Computed values

## CsTlO2 (space group R-3m), -0.75% biaxial strain in the (0001) plane
r2SCAN meta-GGA results
remark: without LO-TO splitting
highest optical phonon frequency at Γ: 418 cm⁻¹

## CuFr5O2Po (space group P4/mmm)
rVV10 results
remark: doubtful: it includes the strain energy of another functional's geometry
ΔHf: -1.05 eV per atom

## Ga2AlPAs2 (space group I-4m2)
DFT (PBEsol) results
volume: 21.9 A^3/atom

## LiAsN2 (space group I-42d)
DFT (PBEsol) results
remark: without LO-TO splitting
highest optical phonon frequency at Γ: 822 cm⁻¹

## TiRu3RhAl3 (space group Amm2)
MACE-MPA-0 (machine-learned potential) results
lowest optical phonon frequency at Γ (imaginary shown as negative): 145.9 cm⁻¹

## SrBa3Li4P4 (space group C2/m)
DFT-LDA results
remark: doubtful
CBM effective mass: 0.40 m_e

## PbW6Ge2P3 (space group Cmm2)
HSE06 hybrid DFT results
volume: 15.5 A^3/atom

## In2SSe2 (space group R-3m)
PET-OMAD-S+D3(BJ) (machine-learned potential) results
C44: 18.41 GPa
Poisson's ratio (Voigt–Reuss–Hill average): 0.286

## BaRuAs (space group P4/nmm)
PET-OMat-S (machine-learned potential) results
lowest optical phonon frequency at Γ (imaginary shown as negative): 60.41 cm⁻¹

## Al3GaZn2O8 (space group R-3m), biaxial ε∥ = +1.2%, (0001) plane
r²SCAN+D4 results
strain energy: 3.685 meV/atom
mean in-plane normal stress in the tension-positive convention: 5.063 GPa

## AlB2N3 (space group P63mc), at 4 gigapascals
PET-OMAD-S (machine-learned potential) results
average κL at room temperature: 111.6 W/m·K
phonon thermal conductivity κph in the plane normal to c at room temperature: 131.2 W/m·K
lattice contribution to the c-axis thermal conductivity at room temperature: 72.53 W/m·K
average lattice thermal conductivity of the isotopically pure crystal at room temperature: 118.8 W/m·K

## MoWSnS6 (space group Cm), +2% [010] uniaxial strain
rVV10 results
theoretical direct band gap: 0.330 eV

## Ga4BAs3Sb2 (space group R3m)
PET-OMat-S (machine-learned potential) results
ΔHf: 0.00 eV per atom

## Cu2Ta (space group Immm)
r2SCAN meta-GGA results
density of states within about 0.2 eV of the Fermi energy: 0.314 states/eV per atom
mean magnitude of the group velocity on the Fermi surface: 5.421 10⁵ m/s
ħω_p (directional average): 4.884 eV
direction-averaged resistivity scaling figure of merit (ρ0λ): 15.33 10⁻¹⁶ Ω m²

## Ag3SbO4 (space group P-43n), +2% uniaxial deformation along [110], cell otherwise fixed
HSE12 results
strain energy: 1.466 meV/atom
applied uniaxial stress (σ > 0 for tension): 1.368 GPa

## Mg2ZnCd2O5 (space group Imm2)
r²SCAN+D3(BJ)-ATM results
remark: doubtful: it includes the strain energy of another functional's geometry
ΔH_mix relative to Mg2Zn3O5 (Imm2) and Mg2Cd3O5 (Imm2): 0.909 meV/atom

## Zn6Au2CuNb3 (space group Cmmm)
r²SCAN+SOC results
density of states within about 0.4 eV of the Fermi energy: 0.382 states/eV per atom

## CdInGaSe2Te2 (space group C2), at 1 GPa
HSE06 hybrid DFT results
volume: 30.6 A^3/atom

## BiScLi2Te4 (space group P2/m)
DFT (PBEsol) results
lowest optical phonon frequency at Γ (imaginary shown as negative): 30.89 cm⁻¹

## Li2Mg2AlGaO6 (space group C2)
DFT (PBEsol) results
remark: without LO-TO splitting
highest optical phonon frequency at Γ: 603 cm⁻¹

## NdCsS2 (space group P63/mmc), biaxial ε∥ = -1.5%, (0001) plane
PBEsol+SOC results
highest spin magnetic moment among all atomic sites: 2.861 μ_B
maximum absolute m_orb over all atomic sites: 1.937 μ_B

## ordered W0.75Mo0.25N (space group Pm)
DFT (PBEsol) results
volume: 11.5 A^3/atom

## Mo4Se3 (space group R-3m), on the lattice of Bi4Se3
HISS results
highest spin magnetic moment among all atomic sites: 2.799 μ_B

## InAg2Ba2 (space group Immm)
DFT (PBEsol) results
volume: 29.9 A^3/atom